DFT results

PBEsol predicts that the band of the C-C stretch of CH3 bonded to C (mixed with the rock of CH3 bonded to C; bend of CH bonded to two C and Ru; one mode per cell) at the reacting site after the step N-H* + Ru(EtCp)(dmpd) → N-Ru(EtCp)* + Hdmpd (dmpd = 2,4-dimethylpentadienyl) on β-Si₃N₄(0001) with 6.0 NH₂/nm² and 6.0 NH/nm² (1.5 nm² per periodic cell) (remark: the product may have lower forms) has a mean length of the stretching bonds of 1.520 Å.
r2SCAN+rVV10 predicts that the band of the antisymmetric Si-H stretch of SiH3 bonded to Si (one mode per cell) at the reacting site after the step Si2H6(g) → Si2H5* + H* (at two neighbouring top atoms (bare Si and bare Si)) on Si(111) with adsorbed H covering the rest of the surface (1.2 nm² per periodic cell) (remark: the product may have lower forms) has a mean length of the stretching bonds of 1.484 Å and a Cartesian force constant between the bond's two atoms (along the bond) of 16.8 eV/Å².
rev-vdW-DF2 gives the band of the Hf-O stretch of OH bonded to Hf (mixed with the torsion of OH bonded to Hf; one mode per cell) at the reacting site before the step O-H* + InMe3 → O-InMe2* + CH4 on OH-covered monoclinic HfO₂(1̄11) (2.3 terminal OH nm⁻², 2.3 bridging OH nm⁻²) (1.3 nm² per periodic cell) a mean length of the stretching bonds of 2.050 Å.
r2SCAN+rVV10 predicts that the band of the symmetric C-H stretch of CH3 bonded to Si (2 modes per cell) at the reacting site after the step O-H* + SiMe3(OEt) → O-SiMe2(OEt)* + CH4 on a-SiO₂ (4.1 OH/nm²) (1.5 nm² per periodic cell) (remark: one small patch, and a learned potential made the glass; the product may have lower forms) has a mean length of the stretching bonds of 1.093 Å and a Cartesian force constant between the bond's two atoms (along the bond) of 30.3 eV/Å².
rev-vdW-DF2 predicts that the band of the symmetric C-H stretch of CH3 bonded to Al and Rh (one mode per cell) at the reacting site before the step Cl* + AlMe2* → AlMe2Cl (earlier: AlMe2Cl monomer dissociates at its bond to Cl) on pristine Rh(111) slab (1.0 nm² per periodic cell) has a mean length of the stretching bonds of 1.106 Å.
r2SCAN+rVV10 gives the band of the symmetric Al-N stretch of N bonded to two Al and two C (mixed with the motion of the slab's own bonds; one mode per cell) at the reacting site after the step SiMe3* → SiMe2* + Me* (earlier: SiMe3(NMe2) dissociates at its bond to NMe2) on bare Al(111) (1.1 nm² cell) (remark: the product may have lower forms) a mean length of the stretching bonds of 1.997 Å, a Cartesian force constant between the bond's two atoms (along the bond) of 5.7 eV/Å² and a share of the named motion in the band of 20 %.
PBEsol predicts that the band of the Ga-O stretch of O bonded to Al, Ga and In (mixed with the Al-O stretch of O bonded to Al, Ga and In; skeletal bend at In bonded to five O; one mode per cell) at the reacting site before the step O-H* + O-AlMe2* → (O)2AlMe* + CH4 (earlier: AlMe3 monomer binds at O-H and loses Me as CH4) on a-InGaZnO₄ (6.9 OH/nm²) (1.2 nm² per periodic cell) (remark: one small patch, and a learned potential made the glass) has a mean length of the stretching bonds of 1.818 Å.
rev-vdW-DF2 predicts that the band of the C-O stretch of O bonded to C and Ru (the lower in wavenumber of 2 such; one mode per cell) at the reacting site after the step W(CO)6 → W(CO)5* + CO* on pristine Ru(0001) slab (1.0 nm² per periodic cell) (remark: the product may have lower forms) has a mean length of the stretching bonds of 1.237 Å.